## CsTaAs2O8 in C2/m, -1% biaxial strain in the (010) plane
DFT (r2SCAN) results
atomic volume: 17.6 Å^3/atom